* hexagonal MoC in #187, Rh interstitial (Rh_{i}): r²SCAN (remark: not checked against measurements; it pushes an atom of C off its site) solution energy of Rh relative to bulk Rh 8.95 eV
* orthorhombic TiSi2 in #63, Cd substituting for Si (Cd_{Si}), the lowest of the inequivalent sites, rich limits set by the pure elements or spontaneous vacancies, ignoring other compounds: optB86b-vdW on r²SCAN geometries (remark: not checked against measurements) solution energy of Cd under Ti-rich conditions, relative to bulk Cd 0.38 eV, solution energy of Cd under Si-rich conditions, relative to bulk Cd 1.22 eV
* tetragonal Nb4N3 in #139, Cd substituting for N (Cd_{N}), the lowest of the inequivalent sites: r²SCAN (remark: not checked against measurements) E_sol(Cd) vs. bulk Cd and N2 9.59 eV
* cubic Al3Sc in #221, Be substituting for Sc (Be_{Sc}), rich limits set by the pure elements or spontaneous vacancies, ignoring other compounds: optB86b-vdW on r²SCAN geometries (remark: not checked against measurements) solution energy of Be under Al-rich conditions, relative to bulk Be 1.55 eV, solution energy of Be under Sc-rich conditions, relative to bulk Be 3.47 eV
* cubic CoSi2 in #225, P bound to the Co vacancy, P next to 8 Si, including the vacancy's formation, P taken from P2 gas, removed Co referred to the pure element: RPBE on rescaled r²SCAN geometries (remark: not checked against measurements) solution energy without ZPE correction 0.90 eV, ZPE-corrected solution energy (ZPE from r2SCAN) 0.93 eV
* cubic ScAl in #221, Ti substituting for Al (Ti_{Al}), rich limits set by the pure elements or spontaneous vacancies, ignoring other compounds: optB86b-vdW on r²SCAN geometries (remark: not checked against measurements) solution energy of Ti under Sc-rich conditions, relative to bulk Ti -0.38 eV, solution energy of Ti under Al-rich conditions, relative to bulk Ti 0.58 eV
* hexagonal VN in #187, Au substituting for vanadium (Au_{V}): RPBE on r²SCAN geometries (remark: not checked against measurements) solution energy of Au relative to bulk Au and bulk V 7.20 eV
* tetragonal Ta4N5 in #87, Cd substituting for Ta (Cd_{Ta}), rich limits set by the pure elements or spontaneous vacancies, ignoring other compounds: r²SCAN (remark: not checked against measurements) solution energy of Cd under Ta-rich conditions, relative to bulk Cd 4.47 eV, solution energy of Cd under N-rich conditions, relative to bulk Cd 2.51 eV